[DFT (LDA)] ReW2MoTe8 (Pm): D(E) averaged from about 0.4 eV below to about 0.4 eV above EF = 0.402 states/eV per atom